First-principles data

## K2AgAs (space group Cmcm)
DFT-PBEsol results
ΔHf: -0.37 eV/atom

## GeSiO₄ (space group P2₁/c, No. 14), (001) face, 9.4 Å slab
DFT-PBE results
valence band maximum below the vacuum level: 7.12 eV

## KRbMn2F6 (space group Fm-3m)
DFT-HSE06 results
remark: not the ground state
net magnetic moment μ: 1.00 μ_B/atom

## Ga (gallium) (space group R-3m, No. 166), (0001) face, 18.4 Å slab
rev-vdW-DF2 results
remark: doubtful: it includes the strain energy of another functional's geometry
E_surf: 0.73 J/m²
expt.: Ga (Cmce): mean surface energy = 0.77 J/m² (293 K)

## SnInAg (space group P3m1, No. 156), (11-20) face, 5.2 Å slab
DFT-r2SCAN results
remark: doubtful
work function: 4.28 eV

## Hf (hafnium) (space group P6/mmm, No. 191), (0001) face, 7.1 Å slab
MACE-MPA-0 (machine-learned potential) results
E_surf: 1.84 J/m²

## Ga3Al3AsP2Sb3 (space group P31m)
DFT-PBE results
Voigt–Reuss–Hill shear modulus: 35.17 GPa
VRH-averaged elastic modulus E: 87.90 GPa
Γ-point frequency of the computational cell's topmost phonon branch: 363.9 cm-1
formation energy referenced to the P3m1 phases of GaAlAsSb and GaAlPSb: -1.273 meV atom⁻¹
polycrystalline Poisson's ratio ν (Hill average): 0.250
calculated Vickers hardness (empirical relation): 5.310 GPa

## RuRhAl2 (space group P4/mmm)
DFT-r2SCAN results
ΔHf: -0.98 eV/atom